Simulation summary

## Li2Ca3PuO6 (C2/m)
r2SCAN meta-GGA results
magnitude of the Pu spin magnetic moment with spin-orbit coupling: 3.38 μB

## VPd4Pt3 (Immm)
r2SCAN meta-GGA results
magnitude of the V spin magnetic moment with spin-orbit coupling: 1.34 μB

## ScRhPt6 (P4/mmm)
r2SCAN meta-GGA results
magnitude of the Rh spin magnetic moment with spin-orbit coupling: 0.97 μB
magnitude of the Pt spin magnetic moment with spin-orbit coupling: 0.20 μB
total spin moment M_spin with spin–orbit coupling (SOC): 2.13 μB per formula unit

## Pu2Cl3F2 (C2/m)
r2SCAN meta-GGA results
magnitude of the Pu spin magnetic moment with spin-orbit coupling: 4.63 μB
total spin moment M_spin with spin–orbit coupling (SOC): 10.72 μB per formula unit

## Ti6RhAu (Pm-3)
r2SCAN meta-GGA results
magnitude of the Ti spin magnetic moment with spin-orbit coupling: 0.40 μB
total spin moment M_spin with spin–orbit coupling (SOC): 1.08 μB per formula unit

## Pd2Pt (P-3m1)
r2SCAN meta-GGA results
magnitude of the Pd spin magnetic moment with spin-orbit coupling: 0.25 μB
magnitude of the Pt spin magnetic moment with spin-orbit coupling: 0.20 μB
total spin moment M_spin with spin–orbit coupling (SOC): 0.67 μB per formula unit

## RaSrMn2O6 (P63/mmc)
r2SCAN+U results
magnitude of the Mn spin magnetic moment with spin-orbit coupling: 2.57 μB

## Ag3NpI8 (R-3m)
r2SCAN+rVV10 results
magnitude of the Np spin magnetic moment with spin-orbit coupling: 3.02 μB
magnitude of the I spin magnetic moment with spin-orbit coupling: 0.09 μB
total spin moment M_spin with spin–orbit coupling (SOC): 2.12 μB per formula unit

## Rh2HfGa (Fm-3m)
r2SCAN meta-GGA results
magnitude of the Rh spin magnetic moment with spin-orbit coupling: 0.04 μB
total spin moment M_spin with spin–orbit coupling (SOC): 0.09 μB per formula unit

## GdYO2Te (I4mm)
r2SCAN meta-GGA results
magnitude of the Gd spin magnetic moment with spin-orbit coupling: 6.82 μB

## Gd2O2IBr (P4mm)
r2SCAN+rVV10 results
magnitude of the Gd spin magnetic moment with spin-orbit coupling: 6.82 μB

## KNpCl6 (P-31c)
r2SCAN+rVV10 results
magnitude of the Np spin magnetic moment with spin-orbit coupling: 1.92 μB

## Fe2Rh9Ir (P4/mmm)
r2SCAN meta-GGA results
magnitude of the Fe spin magnetic moment with spin-orbit coupling: 3.38 μB

## GdHI2 (P63/mmc)
r2SCAN+rVV10 results
magnitude of the Gd spin magnetic moment with spin-orbit coupling: 6.86 μB

## In2GaPuBr6 (R3)
r2SCAN+rVV10 results
magnitude of the Pu spin magnetic moment with spin-orbit coupling: 4.63 μB
total spin moment M_spin with spin–orbit coupling (SOC): 4.86 μB per formula unit

## Cr3Te4 (C2/m)
r2SCAN+rVV10 results
magnitude of the Te spin magnetic moment with spin-orbit coupling: 0.19 μB
total spin moment M_spin with spin–orbit coupling (SOC): 10.05 μB per formula unit

## TlAg2UCl8 (P-1)
r2SCAN+U results
magnitude of the U spin magnetic moment with spin-orbit coupling: 1.04 μB
total spin moment M_spin with spin–orbit coupling (SOC): 0.94 μB per formula unit

## TlCu2MnTe4 (I-42m)
r2SCAN+rVV10 results
magnitude of the Mn spin magnetic moment with spin-orbit coupling: 4.15 μB
total spin moment M_spin with spin–orbit coupling (SOC): 4.06 μB per formula unit

## Yb2Mn2O7 pyrochlore
r2SCAN+U results
magnitude of the Yb spin magnetic moment with spin-orbit coupling: 0.85 μB
magnitude of the Mn spin magnetic moment with spin-orbit coupling: 2.69 μB
total spin moment M_spin with spin–orbit coupling (SOC): 7.84 μB per formula unit

## Ti2V2W3 (R-3m)
r2SCAN meta-GGA results
magnitude of the Ti spin magnetic moment with spin-orbit coupling: 0.47 μB
magnitude of the V spin magnetic moment with spin-orbit coupling: 1.09 μB
total spin moment M_spin with spin–orbit coupling (SOC): 3.34 μB per formula unit

## FrMnCmSe3 (Cmcm)
r2SCAN+rVV10 results
magnitude of the Mn spin magnetic moment with spin-orbit coupling: 4.15 μB
Cm-site μ_spin magnitude (incl. SO coupling): 6.57 μB

## CoRh2Te4 (C2/m)
r2SCAN meta-GGA results
magnitude of the Co spin magnetic moment with spin-orbit coupling: 1.86 μB

## HgMnS2 (R-3m)
r2SCAN meta-GGA results
magnitude of the Mn spin magnetic moment with spin-orbit coupling: 3.10 μB

## Ba2GaZrTe5 (Cmc21)
r2SCAN+rVV10 results
magnitude of the Zr spin magnetic moment with spin-orbit coupling: 0.26 μB

## Sr6FeIr2O12 (C2/m)
r2SCAN+U results
magnitude of the Fe spin magnetic moment with spin-orbit coupling: 3.92 μB
magnitude of the Ir spin magnetic moment with spin-orbit coupling: 0.61 μB
total spin moment M_spin with spin–orbit coupling (SOC): 7.56 μB per formula unit

## UOCl2 (Pbam)
r2SCAN+U results
magnitude of the U spin magnetic moment with spin-orbit coupling: 1.58 μB
total spin moment M_spin with spin–orbit coupling (SOC): 1.90 μB per formula unit

## UB4O8 (C2/c)
r2SCAN+U results
magnitude of the U spin magnetic moment with spin-orbit coupling: 1.65 μB
total spin moment M_spin with spin–orbit coupling (SOC): 1.91 μB per formula unit

## KCmCl4 (P-1)
r2SCAN+rVV10 results
Cm-site μ_spin magnitude (incl. SO coupling): 6.49 μB

## Li3PaU2S6 (C2/m)
r2SCAN meta-GGA results
magnitude of the Pa spin magnetic moment with spin-orbit coupling: 0.98 μB
magnitude of the U spin magnetic moment with spin-orbit coupling: 2.33 μB

## AcRhF7 (P21)
r2SCAN meta-GGA results
magnitude of the Rh spin magnetic moment with spin-orbit coupling: 0.56 μB

## Rb2NpSi3O9 (P63/m)
r2SCAN+U results
magnitude of the Np spin magnetic moment with spin-orbit coupling: 2.50 μB

## Hf3NiCu2 (Cmmm)
r2SCAN meta-GGA results
magnitude of the Hf spin magnetic moment with spin-orbit coupling: 0.15 μB
total spin moment M_spin with spin–orbit coupling (SOC): 0.95 μB per formula unit